{"compound": "amorphous InGaZnO4 cooled from the melt at 270 K/ps", "system": "Zn atom (bonded to 4 O at 1.89 to 2.09 Å), non-defective cell, melt-quench realization 3", "method": "r²SCAN with semicore states", "remark": "such values missed their lab check; a learned potential made the glass", "⁶⁷Zn quadrupole coupling constant (C_Q) [MHz]": 21.6}